Calculated properties

the polar dissociation of an isolated CF2Cl2 molecule to CF2Cl⁺ and Cl⁻ by electron impact was studied in PBE0-D3(BJ)//ωB97X-D3(BJ) (remark: not checked against measurements), where its thermodynamic threshold (T = 0 K) equals 8.39 eV. Si on Zr's site paired with one Zr vacancy in ZrSi2 [Cmcm] was studied in PBEsol + transition-state theory with r2SCAN vibrations (remark: the same calculation in r2SCAN missed its lab check on diffusion in compounds; a lower path may exist), where its base-10 logarithm of the b-axis defect diffusivity in cm²/s at 300 °C equals -45.3. the gas-phase electron-impact dissociative ionization GeCl(OH)2 + e⁻ → OH⁺ + GeCl(OH) + 2e⁻ was studied in B2GP-PLYP-D3(BJ)//ωB97X-D3(BJ) (remark: not checked against measurements), where its thermodynamic threshold (T = 0 K) equals 15.02 eV. Within LAK on r2SCAN geometries, β-Ga2O3 (C2/m) with Ce on 2.5% of the Ga sites (9.5×10²⁰ cm⁻³) (periodic array of neutral dopants, site beside 6 O, at the undoped r2SCAN lattice, no spin-orbit coupling) (remark: not checked against measurements; dopant states pin the Fermi level, so the carrier count is an estimate) is found to have a penetration of the Fermi level into the conduction band of 0.463 eV. Within r2SCAN, La diffusion by exchange with a vacancy in Ir [Fm-3m, No. 225] (replacing iridium, with an iridium-site vacancy as its partner) is found to have a Bader charge on La in the most stable configuration of 1.32 e, a local magnetic moment on La in the most stable configuration of 0.0 μB, a relaxation volume in the lowest-energy state of 6.7 Å3 and a d_min(La-Ir) in the lowest-energy configuration of 2.56 Å. Within B2GP-PLYP-D3(BJ)//ωB97X-D3(BJ), the dissociation of gaseous Mn(CO)4 into Mn(CO)3 and CO (remark: not checked against measurements; a ground state's spin is unsure; spin-contaminated) is found to have a D_0 of 2.17 eV. the gas-phase dissociative ionization e⁻ + BaMe2 → BaMe⁺ + CH3 + 2 e⁻ was studied in PBE0-D3(BJ)//ωB97X-D3(BJ) (remark: not checked against measurements), where its thermodynamic threshold (T = 0 K) equals 6.63 eV. Within harmonic transition-state theory on RPBE//rev-vdW-DF2, the reaction Ta(CH3)Br4* + H* → TaBr4* + CH4* on Al-terminated Al3Ta(110) is found to have a 300 °C reverse rate constant per site at unit coverages, log10(k/s⁻¹) of -8.8. An In atom (with a share of the trapped electrons; neighbours O at 2.17, 2.19, 2.20 and 2.42 Å; nearest metal Ga at 3.16 Å; 1.92 Å from the defect) at an O vacancy (charge 0; the missing O was bonded to 1 In, 1 Ga and 1 Zn; nearest metals In at 1.9 Å, Zn at 2.0 Å, Ga at 2.0 Å, Zn at 3.2 Å and Zn at 3.3 Å) in amorphous In-Ga-Zn-O (In:Ga:Zn = 1:1:4) was studied in HSE06 on r2SCAN geometries (remark: such values missed their lab check, which had only other elements; a learned potential made the glass; it may ionize in a larger cell; the sign means little, as η is near 1), where its C_Q(¹¹⁵In) equals -159 MHz and its EFG tensor asymmetry equals 0.87. A Ga monovacancy (V_{Ga}) in GaAs (net magnetization 3 μB (q = 0), 2 μB (q = -1)) was studied in DD-r2SCAN (remark: the spin is unsure; such values missed their lab check), where its vertical photoluminescence energy for electron capture at charge 0 equals 0.84 eV, its vertical photoionization energy for electron emission from charge state -1 equals 1.30 eV and its vertical photoionization energy for hole emission from charge state 0 equals 0.51 eV. rutile-structured TiO2 with 2 aluminum substituted for titanium and 1 missing oxygen atom per 8 formula units (most stable candidate in the search, +1% biaxially strained (110) layer with Cm symmetry, rutile prototype axes with b ≥ a) was studied in LDA (remark: the same calculation in PBEsol on the r2SCAN+rVV10 structure missed its lab check), where its electronic contribution to the permittivity along a equals 5.70, its ε_∞ along b equals 5.70 and its ε_∞ along c equals 6.61. An O atom (bonded to 1 In, 1 Ga and 2 Zn; to 1 In and 3 Zn without the defect; 3.07 Å from the defect) at interstitial H (charge -1; as H on metal; nearest metals Zn at 1.6 Å, Zn at 1.7 Å, In at 3.2 Å, In at 3.4 Å and Zn at 3.4 Å) in low-density amorphous InGaZnO4 (5.53 g/cm³) was studied in r2SCAN (remark: not checked against measurements; a learned potential made the glass; usually not the lowest form at this charge; without the cell's charged background, about 0.2 eV higher per unit of positive charge; with the core hole its sign may differ), where its initial-state O 1s core-level binding energy shift relative to the O average in the defect-free film equals 0.33 eV and its O 1s BE shift (initial state only, same atom, defective minus pristine) equals 0.29 eV. the gas-phase reaction Ir(iPr-amd)(cod) + H2 → IrH(cod) + HiPr-amd (cod: 1,5-cyclooctadiene, iPr-amd: N,N'-diisopropylacetamidinato) was studied in PBE0-D3(BJ) (remark: not checked against measurements), where its reaction enthalpy ΔH_r at T = 298 K equals 162.0 kJ mol⁻¹ and its entropy of reaction, ΔS_rxn (T = 298 K, P = 1 bar) equals 100 J/(mol K). Within optB88-vdW//rev-vdW-DF2, the reaction Ru(CH2CHCHCH2)(PhEt)(g) + 8 H2(g) → Ru(s) + 4 C2H4(g) + 4 CH4(g) (PhEt: ethylbenzene) (remark: this method missed its lab check, putting depositions too far uphill) is found to have an electronic contribution to the reaction energy of -3.77 eV, a reaction free energy at 200 °C with each gas at 1 bar of -3.06 eV, a reaction free energy at 300 °C with each gas at 1 bar of -3.13 eV and a reaction free energy at 400 °C with each gas at 1 bar of -3.17 eV. An N atom (bonded to H and 2 C, and to Mo of the surface) of intact adsorbed pyrrole on bare Mo(110) (coverage 0.89 per nm²) was studied in r2SCAN ΔSCF on r2SCAN+rVV10 geometries (remark: not checked against measurements), where its core-level N 1s binding-energy shift (relative to N bonded to H and 2 C in gaseous pyrrole, after adding the adsorbate-free surface's work function) equals -1.76 eV, its initial-state part of the N 1s shift (relative to N bonded to H and 2 C in gaseous pyrrole, after adding the adsorbate-free surface's work function) equals 1.25 eV and its final-state (screening) part of the N 1s shift (relative to N bonded to H and 2 C in gaseous pyrrole, after adding the adsorbate-free surface's work function) equals -3.01 eV. Within PBE0-D3(BJ), the gas-phase reaction Mg(vinyl)Cl → MgCl + vinyl is found to have an initial-state Mg-C bond length for the ligand that is lost of 2.055 Å, a Σ(Wiberg-Mayer bond orders) to the leaving ligand of 0.52, a relaxed bond stiffness (inverse compliance) of the bond being cleaved of 182 N/m, a Σq_Bader over the atoms of the leaving ligand, reactant state of -0.76 e and a vertical bond dissociation energy, electronic energy only of 316 kJ mol⁻¹. Within r2SCAN, N on O's site in Si2N2O [Cmc21] (in its lowest form at each charge) (remark: the supercell may bias an open shell's anisotropy; not checked against measurements) is found to have a slope of the defect formation energy versus biaxial strain in the (001) plane (tensile positive) for charge state 0 of -65 meV/% and a strain derivative of the defect formation energy under uniaxial tension along [100], charge state 0 of -30 meV/%. the reaction Al(CH3)2Cl* → Al(CH3)Cl* + CH3* on Al-terminated θ-CuAl2(001) precovered with 2.2 acac per nm² (1.83 nm² cell, acac: acetylacetonate) was studied in r2SCAN+rVV10//rev-vdW-DF2 (remark: the same calculation in rev-vdW-DF2 missed its lab check on clean surfaces' barriers; the layer has a lower arrangement that the search missed; the surface itself rearranges; any barrier to entering the layer is left out), where its apparent activation barrier, referenced to the gas-phase reactant equals -0.80 eV. Within RPBE//r2SCAN+rVV10, the reaction Si(nPr)Cl3 → SiC3H7Cl2* + Cl* (Si(nPr)Cl3 = trichloro(propyl)silane) on bare Cu(111) (0.88 nm² cell) (remark: not checked against measurements) is found to have a reaction energy with the products still adsorbed, referenced to the separated reactants of 0.68 eV. Within rev-vdW-DF2 on r2SCAN+rVV10 geometries, the reaction Si-O + HF → Si-F + H-O of one molecule with one Si-O bond in OSG (SiCOH) with two methyl groups per three Si atoms (modeled as Si27C18O45H54) (one bond chosen as representative, 1.61 Å long, coordination 4 O at the attacked Si and 2 Si at the leaving O, angle at that O 145°) (remark: not checked against measurements; the glass is a bond-switching model) is found to have a pre-reaction complex (PRC) formation energy from the free gas molecule and the empty glass host of -0.43 eV. gaseous IrF3Cl (name: chlorotrifluoroiridium) was studied in ωB97M-V//ωB97X-D3(BJ) (remark: not checked against measurements; a ground state's spin is unsure), where its AIE equals 11.44 eV. CrB-type SrGe [Cmcm, No. 63] (structure optimized with r2SCAN, axes chosen so that b > a > c) was studied in r2SCAN + Boltzmann transport with a constant mean free path (remark: this method missed its lab check; so anisotropic that a polycrystal's value can lie far from the mean), where its single-band carrier concentration at 295 K from the absolute value of the mean R_H equals 0.651 ×10²² cm⁻³ and its carrier Hall mobility normalised to a mean free path of 1 nm at 295 K equals 2.33 cm²/(V s). Within r2SCAN+rVV10, the reaction P=O + H2O → P(OH)-OH of one molecule with one P=O bond in B/P co-doped amorphous silica (3 B and 2 P per 14 Si, Si28B6P4O75 supercell) (attack on P with 4 O ligands, at one double bond of length 1.45 Å selected for a low TS, its O attached to 1 P) (remark: the glass is a bond-switching model) is found to have a ZPE correction to ΔE_rxn (relative to the separated gas molecule and glass) of 0.16 eV. Within scalar-relativistic Hartree-Fock, an isolated pair of neutral N and Ga atoms (lowest electronic state found, relative to the separate atoms) (remark: not checked against measurements) is found to have an interaction energy at a separation of 0.125 Å of 10352.1 eV, an interaction energy at a separation of 0.15 Å of 7457.0 eV, an interaction energy at a separation of 0.2 Å of 4225.9 eV, an interaction energy at a separation of 0.25 Å of 2638.5 eV, an interaction energy at a separation of 0.3 Å of 1778.5 eV and an interaction energy at a separation of 0.35 Å of 1248.4 eV.